{"formula": "GaZnBa", "sg": "P-6m2, No. 187", "xc": "r²SCAN", "Re(ε) at 633 nm": -6.8, "imaginary part of the dielectric constant at a wavelength of 633 nm": 9.2}
{"formula": "Cu4PtPd2", "sg": "Immm, No. 71", "xc": "r²SCAN", "Re(ε) at 633 nm": -8.5, "imaginary part of the dielectric constant at a wavelength of 633 nm": 20}
{"formula": "Zn3Rh2Li", "sg": "Cmmm, No. 65", "xc": "r²SCAN", "Re(ε) at 633 nm": -4.6, "imaginary part of the dielectric constant at a wavelength of 633 nm": 18}
{"formula": "RuZr3B7", "sg": "Cmcm, No. 63", "xc": "r²SCAN", "Re(ε) at 633 nm": 3.4, "imaginary part of the dielectric constant at a wavelength of 633 nm": 19}
{"formula": "AgPdYLa", "sg": "Amm2, No. 38", "xc": "r²SCAN", "Re(ε) at 633 nm": -1.2, "imaginary part of the dielectric constant at a wavelength of 633 nm": 13}
{"formula": "MoHS", "sg": "P21/m, No. 11", "xc": "r2SCAN+rVV10", "Re(ε) at 633 nm": 6.6, "imaginary part of the dielectric constant at a wavelength of 633 nm": 6.6}
{"formula": "Pd6La2Ge", "sg": "R-3m, No. 166", "xc": "r²SCAN", "Re(ε) at 633 nm": 5.0, "imaginary part of the dielectric constant at a wavelength of 633 nm": 17}
{"formula": "CuMg2Ca2", "sg": "Ibam, No. 72", "xc": "r²SCAN", "Re(ε) at 633 nm": -16, "imaginary part of the dielectric constant at a wavelength of 633 nm": 8.0}
{"formula": "tungsten diarsenide (WAs2)", "sg": "C2/m, No. 12", "xc": "r²SCAN", "Re(ε) at 633 nm": 16, "imaginary part of the dielectric constant at a wavelength of 633 nm": 16}
{"formula": "SnPdCoTi", "sg": "I-4m2, No. 119", "xc": "r²SCAN", "Re(ε) at 633 nm": 8.9, "imaginary part of the dielectric constant at a wavelength of 633 nm": 20}
{"formula": "La3C2Br3", "sg": "C2221, No. 20", "xc": "r2SCAN+rVV10", "Re(ε) at 633 nm": 6.2, "imaginary part of the dielectric constant at a wavelength of 633 nm": 7.8}
{"formula": "AgMnTi2", "sg": "P4/mmm, No. 123", "xc": "r²SCAN", "Re(ε) at 633 nm": 4.7, "imaginary part of the dielectric constant at a wavelength of 633 nm": 26}
{"formula": "BaTeSe", "sg": "Imm2", "xc": "r2SCAN+rVV10", "Re(ε) at 633 nm": 5.9, "imaginary part of the dielectric constant at a wavelength of 633 nm": 1.7}
{"formula": "Ca2RhPd3Sb4", "sg": "P-4m2", "xc": "r²SCAN", "Re(ε) at 633 nm": -5.9, "imaginary part of the dielectric constant at a wavelength of 633 nm": 8.5}
{"formula": "PdIr2Mg8", "sg": "Immm, No. 71", "xc": "r²SCAN", "Re(ε) at 633 nm": -8.5, "imaginary part of the dielectric constant at a wavelength of 633 nm": 15}
{"formula": "Cu4Au3Ga4", "sg": "P1", "xc": "r²SCAN", "Re(ε) at 633 nm": -22, "imaginary part of the dielectric constant at a wavelength of 633 nm": 12}
{"formula": "Pd5MgSi", "sg": "P4/mmm, No. 123", "xc": "r²SCAN", "Re(ε) at 633 nm": -4.1, "imaginary part of the dielectric constant at a wavelength of 633 nm": 22}
{"formula": "ZrSc6Y", "sg": "P-6m2, No. 187", "xc": "r²SCAN", "Re(ε) at 633 nm": -0.23, "imaginary part of the dielectric constant at a wavelength of 633 nm": 22}
{"formula": "Bi3In12Sb", "sg": "P4/mmm, No. 123", "xc": "r2SCAN+rVV10", "Re(ε) at 633 nm": -31, "imaginary part of the dielectric constant at a wavelength of 633 nm": 21}
{"formula": "ZnNi4Ca2As3", "sg": "P-4m2, No. 115", "xc": "r²SCAN", "Re(ε) at 633 nm": -4.2, "imaginary part of the dielectric constant at a wavelength of 633 nm": 15}
{"formula": "Mg3Ba", "sg": "Cmcm, No. 63", "xc": "r²SCAN", "Re(ε) at 633 nm": -15, "imaginary part of the dielectric constant at a wavelength of 633 nm": 18}
{"formula": "La2NCl", "sg": "R-3m", "xc": "r²SCAN", "Re(ε) at 633 nm": -5.2, "imaginary part of the dielectric constant at a wavelength of 633 nm": 5.2}
{"formula": "Bi2PdRhSr", "sg": "P21/m, No. 11", "xc": "r2SCAN+rVV10", "Re(ε) at 633 nm": -4.1, "imaginary part of the dielectric constant at a wavelength of 633 nm": 7.9}
{"formula": "Zr2S3", "sg": "P-31c, No. 163", "xc": "r²SCAN", "Re(ε) at 633 nm": -1.1, "imaginary part of the dielectric constant at a wavelength of 633 nm": 4.5}